Within rev-vdW-DF2, Cu(dmap)2 adsorbed on Al-terminated θ-CuAl2(001) precovered with 15.9 Al per nm² (1.83 nm² cell, dmap: 1-dimethylamino-2-propoxide) (remark: an adsorbed state may be short-lived) is found to have a longest C-N bond length within the adsorbate of 1.48 Å.